DFT results

Within r2SCAN meta-GGA, Nd3 Ni1 Te1 (P21/m) is found to have a ratio of the two largest principal plasma energies (smaller/larger) of 0.94, a solar absorptance of a flat surface of 47 %, a visible light transmission (VLT) at 10 nm film thickness of 35 %, a Q_LSP (−ε′/ε″) at 633 nm of 0.09, an optical reflectivity at a wavelength of 633 nm of 50 % and a polarization contrast in reflectance at 633 nm of 7 points.
Within r2SCAN meta-GGA, CuAu-ordered InGaSb2 (P-4m2) (remark: only rough, in a semimetal) is found to have a ratio of the two largest principal plasma energies (smaller/larger) of 1.
Ge1 Ni2 Tm6 (Immm) was studied in r2SCAN meta-GGA, where its ratio of the two largest principal plasma energies (smaller/larger) equals 0.97, its solar absorptance of a flat surface equals 43 %, its visible light transmission (VLT) at 10 nm film thickness equals 27 %, its Q_LSP (−ε′/ε″) at 633 nm equals 0.08, its optical reflectivity at a wavelength of 633 nm equals 54 % and its polarization contrast in reflectance at 633 nm equals 12 points.
Within r2SCAN meta-GGA, WC-type VN (P-6m2) is found to have a ratio of the two largest principal plasma energies (smaller/larger) of 1, a solar absorptance of a flat surface of 51 %, a visible light transmission (VLT) at 10 nm film thickness of 18 %, a Q_LSP (−ε′/ε″) at 532 nm of 0.00, an optical reflectivity at a wavelength of 532 nm of 52 % and a polarization contrast in reflectance at 532 nm of 9 points.
Within r2SCAN meta-GGA, Mo1 Ta2 Ti1 (F-43m) is found to have a ratio of the two largest principal plasma energies (smaller/larger) of 1, a solar absorptance of a flat surface of 33 %, a visible light transmission (VLT) at 200 nm film thickness of 0.00 %, a Q_LSP (−ε′/ε″) at 555 nm of 0.00, an optical reflectivity at a wavelength of 555 nm of 45 % and a polarization contrast in reflectance at 555 nm of 0 points.
SrSc2O2 (I4/mmm) was studied in r2SCAN+rVV10, where its ratio of the two largest principal plasma energies (smaller/larger) equals 1, its solar absorptance of a flat surface equals 57 %, its visible light transmission (VLT) at 10 nm film thickness equals 66 %, its Q_LSP (−ε′/ε″) at 1550 nm equals 1.77, its optical reflectivity at a wavelength of 1550 nm equals 75 % and its polarization contrast in reflectance at 1550 nm equals 31 points.
Within r2SCAN meta-GGA, Sc4GeS2 (Cmcm) is found to have a ratio of the two largest principal plasma energies (smaller/larger) of 0.92, a solar absorptance of a flat surface of 52 %, a visible light transmission (VLT) at 10 nm film thickness of 37 %, a Q_LSP (−ε′/ε″) at 633 nm of 0.00, an optical reflectivity at a wavelength of 633 nm of 39 % and a polarization contrast in reflectance at 633 nm of 7 points.
Ba3 In2 Rh2 (C2/m) was studied in r2SCAN+rVV10, where its ratio of the two largest principal plasma energies (smaller/larger) equals 0.92, its solar absorptance of a flat surface equals 47 %, its visible light transmission (VLT) at 200 nm film thickness equals 0.00 %, its Q_LSP (−ε′/ε″) at 555 nm equals 0.27, its optical reflectivity at a wavelength of 555 nm equals 51 % and its polarization contrast in reflectance at 555 nm equals 10 points.
Cu1 Sb2 Y1 (P4/nmm) was studied in r2SCAN+rVV10, where its ratio of the two largest principal plasma energies (smaller/larger) equals 1, its solar absorptance of a flat surface equals 45 %, its visible light transmission (VLT) at 200 nm film thickness equals 0.00 %, its Q_LSP (−ε′/ε″) at 555 nm equals 0.00, its optical reflectivity at a wavelength of 555 nm equals 49 % and its polarization contrast in reflectance at 555 nm equals 4 points.
Within r2SCAN meta-GGA, Co1 Ge1 Sn1 (F-43m) is found to have a ratio of the two largest principal plasma energies (smaller/larger) of 1, a solar absorptance of a flat surface of 45 %, a visible light transmission (VLT) at 200 nm film thickness of 0.00 %, a Q_LSP (−ε′/ε″) at 555 nm of 0.14, an optical reflectivity at a wavelength of 555 nm of 61 % and a polarization contrast in reflectance at 555 nm of 0 points.
Ge6 Os7 Sc4 (Im-3m) was studied in r2SCAN meta-GGA, where its ratio of the two largest principal plasma energies (smaller/larger) equals 1, its solar absorptance of a flat surface equals 50 %, its visible light transmission (VLT) at 10 nm film thickness equals 25 %, its Q_LSP (−ε′/ε″) at 300 nm equals 0.0101, its optical reflectivity at a wavelength of 300 nm equals 53 % and its polarization contrast in reflectance at 300 nm equals 0 points.
Zr2GeTe (P63/mmc) was studied in r2SCAN meta-GGA, where its ratio of the two largest principal plasma energies (smaller/larger) equals 1, its solar absorptance of a flat surface equals 50 %, its visible light transmission (VLT) at 10 nm film thickness equals 29 %, its Q_LSP (−ε′/ε″) at 633 nm equals 0.00, its optical reflectivity at a wavelength of 633 nm equals 42 % and its polarization contrast in reflectance at 633 nm equals 11 points.
Within r2SCAN meta-GGA, Si3 Sr2 Zn5 (P4mm) is found to have a ratio of the two largest principal plasma energies (smaller/larger) of 1, a solar absorptance of a flat surface of 48 %, a visible light transmission (VLT) at 200 nm film thickness of 0.00 %, a Q_LSP (−ε′/ε″) at 555 nm of 0.00, an optical reflectivity at a wavelength of 555 nm of 47 % and a polarization contrast in reflectance at 555 nm of 9 points.
Within r2SCAN+rVV10, Sb1 Sn1 Y2 (Cmcm) is found to have a ratio of the two largest principal plasma energies (smaller/larger) of 0.63, a solar absorptance of a flat surface of 56 %, a visible light transmission (VLT) at 10 nm film thickness of 31 %, a Q_LSP (−ε′/ε″) at 633 nm of 0.00, an optical reflectivity at a wavelength of 633 nm of 42 % and a polarization contrast in reflectance at 633 nm of 6 points.
Within r2SCAN+rVV10, Y2Co3 (Cmce) is found to have a ratio of the two largest principal plasma energies (smaller/larger) of 0.70, a solar absorptance of a flat surface of 46 %, a visible light transmission (VLT) at 10 nm film thickness of 21 %, a Q_LSP (−ε′/ε″) at 1550 nm of 0.00, an optical reflectivity at a wavelength of 1550 nm of 59 % and a polarization contrast in reflectance at 1550 nm of 10 points.
Au3 La1 Si2 (C2/m) was studied in r2SCAN meta-GGA, where its ratio of the two largest principal plasma energies (smaller/larger) equals 0.80, its solar absorptance of a flat surface equals 43 %, its visible light transmission (VLT) at 10 nm film thickness equals 25 %, its Q_LSP (−ε′/ε″) at 633 nm equals 0.00, its optical reflectivity at a wavelength of 633 nm equals 53 % and its polarization contrast in reflectance at 633 nm equals 10 points.